Calculated properties

[LDA + Landauer transport] symmetric tilt grain boundary in hcp Ti with tilt axis [1-100] and grain boundary plane (11-27) (remark: the same calculation in r2SCAN missed its lab check; a lower structure may exist; may depend on the cell's size; its magnetic state is unsure): specific resistance = 3.26 fΩ m², mean reflection coefficient for electrons = 69.8 %, Landauer G/A = 0.2139 ×10¹⁵ S/m²
[r2SCAN] PbAu5K3 in Imma, after r2SCAN structural relaxation, unit cell with a < c < b: product of bulk resistivity and electron mean free path for current along a, with constant mean free path = 25.5 ×10⁻¹⁶ Ω m², resistivity–mean free path product for transport along b, constant-λ approximation = 85.5 ×10⁻¹⁶ Ω m², (ρ₀λ)_c, constant mean free path = 59.6 ×10⁻¹⁶ Ω m², ρλ (constant λ, from direction-averaged σ) = 44.3 ×10⁻¹⁶ Ω m²
[r2SCAN-D4/SMD//B3LYP-D4] the aqueous cleavage of the Si-N bond of Si(OH)3-N(SiH3)2 (a cluster model of silicon nitride) by OH⁻ with N(CH3)4⁺, 3 further explicit waters, etchant at 1 mol/L, its parts already together, associative path (remark: this method missed its lab check; the change with temperature is unreliable; ωB97M-V's Si-N barriers are far below those from measured etch rates): log10 of the reaction rate per bond in 1/s from the Eyring equation at 80 °C with the preassociated etchant complex at 1 M = 2.8
[HSE06 (partly with r2SCAN force constants) + T-matrix and Boltzmann transport] zinc-blende SiC, titanium atom occupying a silicon lattice site (Ti_Si), neutral, defect concentration 1 × 10²⁰ cm⁻³ (remark: the same calculation in r2SCAN missed its lab check; may not be converged in the phonon mesh; from a small supercell, whose images affect the defect strongly): κL reduction at 300 K = 46 %, thermal resistivity increment ΔW (300 K) = 1.6 m K/kW
[LAK on r2SCAN geometries] amorphous In-Ga oxide (In:Ga = 1:5), O atom (bonded to 1 In and 2 Ga; to 2 In and 2 Ga without the defect; 2.20 Å from the defect) at an O vacancy holding one H (charge -1; as H on metal; the missing O was bonded to 1 In and 3 Ga; nearest metals Ga at 1.5 Å, Ga at 2.1 Å, Ga at 2.1 Å, In at 2.3 Å and In at 3.5 Å) (remark: such values missed their lab check; a learned potential made the glass; metals trap two of the electrons, and in HSE06 such forms are almost never as stable as charge +1): C_Q (e²qQ/h) of ¹⁷O = 2.79 MHz
[ωB97M-V//PBE0-D3(BJ)] gas-phase reaction ZnCl2(OH2) → ZnCl2 + H2O (remark: not checked against measurements): bond dissociation enthalpy (BDE) at 298 K = 54.4 kJ mol⁻¹, Gibbs energy change on reaction at 298 K and 1 bar = 23 kJ mol⁻¹, Gibbs energy change on reaction at 500 K and 1 bar = 2 kJ mol⁻¹, Gibbs energy change on reaction at 700 K and 1 bar = -19 kJ mol⁻¹
[TASK] O vacancy in the vicinity of the a-InGaZn4O7/a-Al2O3 interface, d = 5.0 Å from interface 2 into a-InGaZn4O7, first shell 1 Ga / 3 In / 1 Zn (remark: one site in one model; not converged with the cell's size; a lower structure may be missing; the same calculation in HSE06 missed its lab check): effective correlation energy U for defect charge q = +1 = 0.00 eV
[harmonic transition-state theory on RPBE//rev-vdW-DF2] surface reaction Al(CH3)3(ads) → Al(CH3)2(ads) + CH3(ads) on Mo(110) at an initial CH3 coverage of 7.1 nm⁻², in-plane cell area 1.12 nm² (remark: the layer rearranges into a higher form than its reference, and a lower one may exist; getting through the layer probably has a higher barrier; may be too fast, as any rise to the separated fragments isn't counted; the reactant is unbound in this method, so this means little): log10 of the forward rate coefficient in s⁻¹ at 200 °C = -10.5, log10 of the forward rate coefficient in s⁻¹ at 300 °C = -6.9, log10 of the forward rate coefficient in s⁻¹ at 400 °C = -4.4
[r2SCAN+rVV10] amorphous SiO2 with a surface OH density of 4.1 nm⁻², C atom (in a molecule with no bond to the surface; bonded to 2 H, C and S) of intact adsorbed HexSH, coverage 0.69 × 10¹⁴ cm⁻² (remark: one small patch, and a learned potential made the glass; the surface is metastable, as it has a lower form): d_C-H = 1.09 Å, bonded C–C distance = 1.52 Å, d_C-S = 1.83 Å, vertical distance above the highest heavy atom of the adsorbate-free surface = 0.0 Å
[r2SCAN+rVV10 on rev-vdW-DF2 geometries] bare Au(111), ordered monolayer of the thiol C12H26S (R-SH → RS* + ½ H2, R = dodecyl), 3.92 molecules per nm², 2 per cell (remark: not checked against measurements; without the herringbone reconstruction): work function of the unfunctionalized surface = 5.30 eV
[one-shot HSE06 on r2SCAN+rVV10 orbitals and geometries] isolated slab with 6 metal-atom layers built from bulk P21/c ZrO2 in the (001) orientation, adsorbate density 3 H2O/27 Å² on each face (remark: not checked against measurements): relative energy (references: bulk monoclinic P21/c and free H2O, 0 K) = -67.3 meV per cation
[RPBE//rev-vdW-DF2] splitting of chemisorbed (CH3)3CNH2 into adsorbed (CH3)3CNH and a hydrogen adatom on Si-terminated WSi2(112) with the tetragonal structure (remark: not checked against measurements): ΔE_rxn (species adsorbed separately) = -0.48 eV